Task: estimate the PET-OMat-S (machine-learned potential) result for a neutral Hf-on-Ca antisite in Ca2HfPt7P3 (space group I-4m2) (26-atom cell, from the pure elements).
Answer: formation energy 1.2 eV

Task: estimate the PET-MAD-S 1.6 (machine-learned potential) result for a neutral copper-on-platinum antisite (CuPt) in RuPt₂CuAl₂ (space group P4̄m2) (24-atom cell, from the pure elements).
Answer: formation energy 1.6 eV

Task: estimate the DFT (PBEsol) result for a neutral boron-on-nickel antisite (BNi) in NiB (space group C2/c) (32-atom cell, B-rich).
Answer: formation energy 1.6 eV

Task: estimate the DFT (r2SCAN) result for a neutral H interstitial in ZrV4Ru5 (space group P4/mmm) (40-atom cell, from the pure elements).
Answer: formation energy -0.4 eV